Computed values

| Compound | Space group | Functional | Energy of formation [eV/atom] |
|---|---|---|---|
| KNaLa2Ag(BO3)3 | No. 46 | r2SCAN | -2.69 |